DFT results

lanthanum cobalt carbide LaCoC₂ (P4₁) by r2SCAN => lanthanum 5d occupation number per atom 1.9, occupied La 5d band center relative to the Fermi level -3.68 eV, lanthanum 4f occupation number per atom 0.2, occupied La 4f band center relative to the Fermi level -2.19 eV, cobalt 3d occupation number per atom 7.8, occupied Co 3d band center relative to the Fermi level -1.66 eV
strontium ruthenium germanide SrRu₄Ge₆ (I4̄2m) by r2SCAN => ruthenium 4d occupation number per atom 7.5, occupied Ru 4d band center relative to the Fermi level -2.25 eV, germanium 4s occupation number per atom 1.5, occupied Ge 4s band center relative to the Fermi level -8.25 eV, germanium 4p occupation number per atom 2.6, occupied Ge 4p band center relative to the Fermi level -2.83 eV
Dy₂(SO₃)₂(SO₄)·2H₂O (C2/c) by r2SCAN => dysprosium 5d occupation number per atom 1.2, DOS-weighted average of E − E_VBM over occupied Dy 5d states -4.30 eV, hydrogen 1s occupation number per atom 0.4, DOS-weighted average of E − E_VBM over occupied H 1s states -7.18 eV, sulfur 3p occupation number per atom 1.8, DOS-weighted average of E − E_VBM over occupied S 3p states -5.35 eV
Co₂Ni₈Zn intermetallic (C2/m) by r2SCAN => cobalt 3d occupation number per atom 7.7, occupied Co 3d band center relative to the Fermi level -3.05 eV, nickel 3d occupation number per atom 8.8, occupied Ni 3d band center relative to the Fermi level -2.27 eV, zinc 3d occupation number per atom 10, occupied Zn 3d band center relative to the Fermi level -7.46 eV
Sc3RhIn2Al3 (P-62m) by r2SCAN => indium 5p occupation number per atom 2.6, occupied In 5p band center relative to the Fermi level -2.37 eV, aluminum 3p occupation number per atom 2.3, occupied Al 3p band center relative to the Fermi level -3.09 eV
CoGa2F9 (C2/m) by r2SCAN+U => cobalt 3d occupation number per atom 6.6, DOS-weighted average of E − E_VBM over occupied Co 3d states -4.45 eV, gallium 4s occupation number per atom 0.4, DOS-weighted average of E − E_VBM over occupied Ga 4s states -6.14 eV, gallium 4p occupation number per atom 0.5, DOS-weighted average of E − E_VBM over occupied Ga 4p states -3.61 eV
ytterbium cadmium germanide YbCdGe (P6̄2m) by r2SCAN => ytterbium 5d occupation number per atom 2.0, occupied Yb 5d band center relative to the Fermi level -3.89 eV, ytterbium 4f occupation number per atom 13.8, occupied Yb 4f band center relative to the Fermi level -0.36 eV, cadmium 4d occupation number per atom 9.9, occupied Cd 4d band center relative to the Fermi level -9.75 eV
BaCa3Al8 (R3m) by r2SCAN => barium 5p occupation number per atom 5.9, occupied Ba 5p band center relative to the Fermi level -13.41 eV, aluminum 3p occupation number per atom 2.5, occupied Al 3p band center relative to the Fermi level -2.68 eV
CaAg₆In₆ intermetallic (Immm) by r2SCAN => silver 4d occupation number per atom 9.8, occupied Ag 4d band center relative to the Fermi level -5.30 eV, indium 5s occupation number per atom 1.3, occupied In 5s band center relative to the Fermi level -5.55 eV, indium 5p occupation number per atom 2.4, occupied In 5p band center relative to the Fermi level -3.14 eV
C₂H₉ClFeN₃O₃S (P1̄) by r2SCAN+rVV10 => iron 3d occupation number per atom 6.5, DOS-weighted average of E − E_VBM over occupied Fe 3d states -1.75 eV, carbon 2p occupation number per atom 2.9, DOS-weighted average of E − E_VBM over occupied C 2p states -5.79 eV, oxygen 2p occupation number per atom 4.3, DOS-weighted average of E − E_VBM over occupied O 2p states -5.45 eV
Ag₅ZnAl₆ intermetallic (C2/m) by r2SCAN => silver 4d occupation number per atom 9.8, occupied Ag 4d band center relative to the Fermi level -5.77 eV, zinc 3d occupation number per atom 10, occupied Zn 3d band center relative to the Fermi level -7.95 eV, aluminum 3p occupation number per atom 2.4, occupied Al 3p band center relative to the Fermi level -4.09 eV
Y₃Ag₂Sn intermetallic (Cmmm) by r2SCAN => tin 5p occupation number per atom 3.2, occupied Sn 5p band center relative to the Fermi level -2.43 eV
LaRuGeF (P4/nmm) by r2SCAN => lanthanum 5d occupation number per atom 1.5, occupied La 5d band center relative to the Fermi level -3.89 eV, lanthanum 4f occupation number per atom 0.2, occupied La 4f band center relative to the Fermi level -2.53 eV, ruthenium 4d occupation number per atom 7.5, occupied Ru 4d band center relative to the Fermi level -2.20 eV
ThPb intermetallic (I4₁/amd) by r2SCAN => thorium 6d occupation number per atom 2.8, occupied Th 6d band center relative to the Fermi level -2.04 eV, thorium 5f occupation number per atom 0.4, occupied Th 5f band center relative to the Fermi level -1.20 eV, lead 6s occupation number per atom 1.5, occupied Pb 6s band center relative to the Fermi level -8.79 eV
LiCo(SO₄)(OH) (P2₁/c) by r2SCAN+U => oxygen 2p occupation number per atom 5.0, DOS-weighted average of E − E_VBM over occupied O 2p states -4.00 eV
C₁₀H₆B₂N₄F₄ (C2/m) by r2SCAN+rVV10 => carbon 2p occupation number per atom 2.8, DOS-weighted average of E − E_VBM over occupied C 2p states -4.40 eV, hydrogen 1s occupation number per atom 0.7, DOS-weighted average of E − E_VBM over occupied H 1s states -7.03 eV, boron 2p occupation number per atom 1.1, DOS-weighted average of E − E_VBM over occupied B 2p states -7.08 eV